Computed values

Calculations on PtSi (Pnma) (MnP-type cell with c > a > b, [100] shear loading on (010), otherwise stress-free) with r²SCAN (remark: in r2SCAN the structure is unstable, or nearly so, even before it's strained) yield a distance between the Pt-Si neighbours that the load stretches most (at 0% shear strain) of 2.665 Å, a distance between the Pt-Si neighbours that the load stretches most (at 1.4% shear strain) of 2.689 Å, a distance between the Pt-Si neighbours that the load stretches most (at 3.5% shear strain) of 2.732 Å, a distance between the Pt-Si neighbours that the load stretches most (at 7% shear strain) of 2.818 Å, a distance between the Pt-Si neighbours that the load stretches most (at 10.5% shear strain) of 2.918 Å and a distance between the Pt-Si neighbours that the load stretches most (at 14% shear strain) of 3.026 Å.